orthorhombic La$_{2}$Rh$_{4}$NiAs$_{3}$ [C222], Ru replacing Rh (RuRh) (site 2 of 3), site fraction 1/12 by DFT-r2SCAN => substitution energy 0.32 eV